## BaAg2ZnSn (#44)
DFT (r2SCAN) results
remark: metallic, and in good metals electrons carry most of the heat
bulk modulus divided by modulus of rigidity: 2.76
speed of sound (longitudinal): 3.33 km s⁻¹
transverse wave speed c_T: 1.65 km s⁻¹
Debye-averaged speed of sound: 1.85 km s⁻¹
Debye characteristic temperature: 188 K
amorphous limit of the lattice thermal conductivity: 0.43 W/(m K)

## Mg2RuH4 (#63)
DFT (r2SCAN) results
bulk modulus divided by modulus of rigidity: 1.55
speed of sound (longitudinal): 6.00 km s⁻¹
transverse wave speed c_T: 3.54 km s⁻¹
Debye-averaged speed of sound: 3.92 km s⁻¹
Debye characteristic temperature: 542 K
amorphous limit of the lattice thermal conductivity: 1.6 W/(m K)